Calculated properties

Formula & Case & Theory & Remark & Result \\
\hline
an O vacancy with added N near the interface of amorphous SiO2 on amorphous InGaZnO4 (model 2) & 3.2 Å into the amorphous InGaZnO4 from interface 1 & HSE06 & one site in one model; not checked against measurements & energy gain on capture of a free N atom (positive if bound) without change of the charge state +1 3.66 eV; energy gain on capture of a free N atom (positive if bound) without change of the charge state 0 4.15 eV; energy required to remove the N atom to a free atom, with the Fermi level at the CBM of amorphous InGaZnO$_{4}$ 5.80 eV \\
V_O with added N near the a-Al$_{2}$O$_{3}$/a-InGaZnO$_{4}$ interface & d$_{int}$ = 5.1 Å (in a-Al$_{2}$O$_{3}$, from interface #2) & HISS & one site in one model; includes a wider rearrangement of the stack; not checked against measurements & energy gain on capture of a free N atom (positive if bound) without change of the charge state +1 4.11 eV \\
V_O with added N near the a-Al$_{2}$O$_{3}$/a-InGa$_{3}$Zn$_{2}$O$_{8}$ interface & d$_{int}$ = 4.9 Å (in a-InGa$_{3}$Zn$_{2}$O$_{8}$, from interface #1) & HSE06 & one site in one model; a lower structure may be missing; includes a wider rearrangement of the stack; not checked against measurements & energy gain on capture of a free N atom (positive if bound) without change of the charge state +2 2.53 eV; energy gain on capture of a free N atom (positive if bound), Fermi level at the a-InGa$_{3}$Zn$_{2}$O$_{8}$ valence band maximum 3.88 eV; N binding energy with E$_{F}$ at midgap of a-InGa$_{3}$Zn$_{2}$O$_{8}$ (free-atom reference, positive = bound) 2.53 eV \\
V_O with added N near the a-HfO$_{2}$/a-InGaZn$_{4}$O$_{7}$ interface & d$_{int}$ = 1.0 Å (in a-HfO$_{2}$, from interface #1) & HSE06 & one site in one model; the defect moves or rebonds away from this site; a lower structure may be missing; a nearby site is lower; a lower state of another sort isn't counted; includes a wider rearrangement of the stack; not checked against measurements & energy gain on capture of a free N atom (positive if bound), Fermi level at the a-InGaZn$_{4}$O$_{7}$ valence band maximum 2.87 eV; N binding energy with E$_{F}$ at midgap of a-InGaZn$_{4}$O$_{7}$ (free-atom reference, positive = bound) 1.64 eV \\